Simulation summary

Crystal	System	Method	Result
first-order saddle point on the gas-phase ligand-exchange pathway from HfF₄ + BBr₃ to HfBrF₃ + BBr₂F	singlet PES	ωB97X-D3(BJ)	d(Hf–F) of the breaking bond 1.97 Å; MBO(Hf–F) for the breaking bond 0.76; d(B–Br) of the breaking bond 1.97 Å; MBO(B–Br) for the breaking bond 1.08; length of the forming Hf–Br bond 2.91 Å; forming-bond Hf-Br Mayer BO 0.31
first-order saddle point on the gas-phase ligand-exchange pathway from HfF₄ + SiH(CH₃)₃ to HfHF₃ + SiF(CH₃)₃	singlet PES	ωB97X-D3(BJ)	d(Hf–F) of the breaking bond 2.12 Å; MBO(Hf–F) for the breaking bond 0.46; d(Si–H) of the breaking bond 1.75 Å; MBO(Si–H) for the breaking bond 0.41; length of the forming Hf–H bond 1.95 Å; forming-bond Hf-H Mayer BO 0.51